| Compound | Space group | System | Theory | Remark | Result |
|---|---|---|---|---|---|
| CoNiAgIr | Pmm2 | uniaxial strain ∥ [010]: +0.5% | DFT (r2SCAN) | - | density of states within about 0.2 eV of the Fermi level 0.912 states/eV per atom; mean Fermi velocity 2.653 10⁵ m/s; spin polarisation near the Fermi level -54.65 %; largest spin moment on one atom 2.153 μB; energy relative to the unstrained cell 0.309 meV/atom; uniaxial stress, positive in tension 1.219 GPa |
| Y3Sc2InN6 | P2/m | - | DFT-PBEsol | - | bulk modulus 179 GPa |
| KSnH | P21/m | - | DFT (r2SCAN) | - | volume 27.7 Å³ per atom |
| NbZn₂ | P6/mmm | - | DFT-PBEsol | - | elastic Debye temperature 462.6 K |
| VRu₂Zn | P4/mmm | uniaxial strain ∥ [110]: -1.5% | MS-B86bl | - | density of states within about 0.2 eV of the Fermi level 0.659 states/eV per atom; mean Fermi velocity 3.635 10⁵ m/s; energy relative to the unstrained cell 3.105 meV/atom; uniaxial stress, positive in tension -4.838 GPa |
| CsAlSeS | Ama2 | uniaxial strain ∥ [001]: +0.5% | MACE-MPA-0 (machine-learned potential) | - | energy relative to the unstrained cell 0.027 meV/atom; uniaxial stress, positive in tension 0.053 GPa |
| Cs2TaBiO6 | Fm-3m | - | hybrid DFT (HSE06) | doubtful | calculated band gap 0.89 eV |
| YZn2Al | Amm2 | - | PET-OMat-S (machine-learned potential) | - | shear modulus (Hill average) 46.32 GPa; Young's modulus (Hill average) 114.7 GPa; Poisson's ratio (Hill average) 0.238; longitudinal speed of sound in a polycrystal 4.976 km/s; transverse speed of sound in a polycrystal 2.919 km/s; elastic Debye temperature 362.1 K |